## hydroxylated m-ZrO2(-111) at a bridging OH coverage of 4.5 nm⁻², surface Zr atom (bonded to 7 O and H; 1.2 Å below the adsorbate-free surface's top heavy atom) beside intact adsorbed SiH2(NEt2)2, adsorbate coverage of 0.75 per nm²
r2SCAN on r2SCAN+rVV10 geometries results
remark: a bond of the surface opens
atoms-in-molecules (AIM) charge on Zr in the ground state: 2.66 e
q_Bader(Zr) with the core hole (hole charge included): 2.68 e